First-principles data

| Compound | Space group | System | Functional | WF [eV] | experiment |
|---|---|---|---|---|---|
| NiSi (nickel silicide) | Pmmn, orthorhombic | (010) slab, 9.8 Å film | r²SCAN+rVV10 | 5.1 | NiSi (Pnma): work function = 4.82 eV |